DFT results

We ran rev-vdW-DF2 on r2SCAN+rVV10 geometries on one N2 molecule in non-crystalline MgAl2O4 (at one cell's bottleneck, in a ring of 3 Al, 2 Mg and 5 O atoms, centred 1.63 Å from the nearest atom of the undisturbed glass, closest contact N to O 2.28 Å) (remark: not checked against measurements; a learned potential made the glass; bonds of the glass change; a lower path may be missing) and found that its barrier to permeation (highest point of the easiest path through the glass, relative to the free gas) is 4.99 eV.
When one He atom in non-crystalline Y2Si2O7 (at one cell's bottleneck, in a ring of 3 Y, 3 Si and 6 O atoms, centred 1.92 Å from the nearest atom of the undisturbed glass, closest contact He to O 2.19 Å) is calculated with PBE0-D3(BJ) on r2SCAN+rVV10 geometries (remark: not checked against measurements; a learned potential made the glass), the barrier to permeation (highest point of the easiest path through the glass, relative to the free gas) is 0.79 eV and the barrier to diffusion (highest point of the easiest path through the glass, relative to the lowest site) is 0.76 eV.
We ran r2SCAN+rVV10 on one CH4 molecule in non-crystalline GeSe2 (at one cell's bottleneck, centred 2.13 Å from the nearest atom of the undisturbed glass, closest contact H to Se 2.56 Å) (remark: not checked against measurements; a learned potential made the glass) and found that its barrier to permeation (highest point of the easiest path through the glass, relative to the free gas) is 0.84 eV, its barrier to diffusion (highest point of the easiest path through the glass, relative to the lowest site) is 1.07 eV and its zero-point correction to the barrier to permeation is 0.08 eV.
We ran PBE0-D3(BJ) on r2SCAN+rVV10 geometries on one NO molecule in amorphous SiBCN network in which 8% of the atoms are hydrogen (simulation cell Si28B24N54C8H10) (at one cell's bottleneck, in a ring of 8 Si, 3 B and 11 N atoms, centred 1.95 Å from the nearest atom of the undisturbed glass, closest contact O to H 2.00 Å) (remark: not checked against measurements; the glass is a bond-switching model; the search can miss sites where the gas takes an electron or reacts; for the intact gas, which may also react with the glass) and found that its barrier to permeation (highest point of the easiest path through the glass, relative to the free gas) is 0.78 eV.
We ran r2SCAN on r2SCAN+rVV10 geometries on one HF molecule in BSG dielectric containing four boron atoms per 15 silicon atoms (represented by Si30B8O72) (at one cell's bottleneck, in a ring of 8 Si and 8 O atoms, centred 2.22 Å from the nearest atom of the undisturbed glass, closest contact H to O 1.70 Å) (remark: not checked against measurements; the glass is a bond-switching model) and found that its barrier to permeation (highest point of the easiest path through the glass, relative to the free gas) is 0.13 eV and its barrier to diffusion (highest point of the easiest path through the glass, relative to the lowest site) is 0.62 eV.